## trigonal Fe3Co4Ge2 in P-3m1, trigonal, (11-20) surface plane
r2SCAN results
surface energy: 1.98 J/m²

## Li3SeF in Pm-3m
r2SCAN results
net moment: 0.00 μB per atom

## defect chalcopyrite ZnGa2Te4
AFQMC on cohesion (against r2SCAN) results
correction by AFQMC to the cohesive energy: 0.07 eV per atom

## half-Heusler ScAuSn in F-43m, cubic, (331) surface plane
r2SCAN results
remark: may be polar
surface energy: 1.45 J/m²